Simulation summary

r2SCAN+rVV10 gives the reaction P-O + H2S → P-SH + H-O of one molecule with one P-O bond in phosphosilicate glass (PSG) with P:Si = 1:8 (Si32P4O74 model) (at one 1.58 Å bond picked as typical, with the attacked P bonded to 4 O, and the leaving O to 2 P at an angle of 132° to the bond, with the molecule beside it, before it reacts) (remark: the glass is a bond-switching model) a net Bader charge of the phosphorus atom under attack of 3.77 e, a QTAIM charge of the leaving O atom of -1.55 e, a Bader charge of the molecule-derived S of 0.08 e and an atoms-in-molecules (AIM) net charge of the transferred hydrogen of -0.04 e.